DFT results

| formula | space group | system | method | Seebeck coefficient at 300 K (doping 1e+21 per cm³) [μV/K] |
|---|---|---|---|---|
| Cs3CdBr5 | I4/mcm | electrons | r²SCAN + SOC | -9 |